Simulation summary

At the BEEF-vdW level, the (110) surface of BaSn2Te3 in Pmc21 (8.2 Å film) (remark: doubtful: it includes the strain energy of another functional's geometry) shows an E_surf of 0.3 J/m².
According to PBEsol, the (001) surface of AuCu2 in I41/amd (11.5 Å film) has an E_surf of 1.3 J/m².